First-principles data

## hexagonal CsScTe2 (P63/mmc)
DFT (PBEsol) results
bulk modulus B: 32 GPa

## MgZn4S2Se3 (R3m)
PET-OMat-S (machine-learned potential) results
bulk modulus B: 58 GPa

## tetragonal Cu3PTe4 (I-42m)
PET-MAD-S 1.6 (machine-learned potential) results
bulk modulus B: 57 GPa

## hexagonal Mg4IrPdIn2 (P-6m2)
DFT (PBEsol) results
bulk modulus B: 84 GPa

## trigonal InScN2 (P-3m1)
DFT (PBEsol) results
bulk modulus B: 156 GPa

## tetragonal CsNa2NbSe4 (I-42m)
DFT (r2SCAN) results
bulk modulus B: 19 GPa

## orthorhombic Sc2PbSb (Cmcm)
DFT (PBEsol) results
bulk modulus B: 69 GPa

## monoclinic MgCd2HgSTe3 (Pm)
PET-OMat-S (machine-learned potential) results
bulk modulus B: 36 GPa

## Ti6CuGa2 (P-62m)
MACE-MPA-0 (machine-learned potential) results
bulk modulus B: 111 GPa

## Rb3FeH6 (Fm-3m)
DFT (PBEsol) results
bulk modulus B: 25 GPa

## tetragonal Rb2Cd2SbBi (P4mm)
DFT (r2SCAN) results
bulk modulus B: 21 GPa

## orthorhombic Sc3Nb3Rh4In6 (Amm2)
MACE-MPA-0 (machine-learned potential) results
bulk modulus B: 110 GPa